Calculated properties

compound & symmetry & system & theory & result \\
\hline
triclinic C16H8Cl2N2O2S2 & P-1 & - & r2SCAN+rVV10 shifted to the HSE06 gap & direct absorption at 589 nm 13 per μm \\
cubic Mn3GeC & Pm-3m & - & r²SCAN & energy above hull 53 meV/atom \\
orthorhombic In4Te3 (tetraindium tritelluride) & Pnnm & - & HSE06 + SOC & undoped Seebeck coefficient (b, 900 K) -9 μV/K \\
trigonal WMo2Te6 & P3m1 & hole-type charge carriers & HSE06 + SOC & highest power factor over relaxation time (with a coefficient of at least 100 microvolt per K, 300 K) 2.3 ×10¹⁰ W/(m K² s); highest power factor over relaxation time (with a coefficient of at least 100 microvolt per K, 600 K) 4.2 ×10¹⁰ W/(m K² s) \\
tetragonal RuIrO4 & I4_1md & - & r²SCAN & quadrupole coupling size (Ir) 381 MHz; highest NQR line (Ir) 204 MHz \\
β-magnesium molybdate & C2/m & Fe_Mg defect, Wyckoff 4i, at 0.2 0 0.36 in direct coordinates & r2SCAN with HSE06 band edges & transition level above valence band (+2/+1) 0.46 eV \\
rhombohedral ordered Bi2Te1.5S1.5 & R3m & - & HSE06 + SOC & undoped Seebeck coefficient (300 K) 11 μV/K; undoped Seebeck coefficient (600 K) 0 μV/K; undoped Seebeck coefficient (900 K) -17 μV/K \\
tetragonal Sc2VNi9 & P4/mmm & - & r²SCAN & Curie temperature 23 K; mean field temperature 32 K; Curie Weiss temperature 31 K; magnon bandwidth 150 meV \\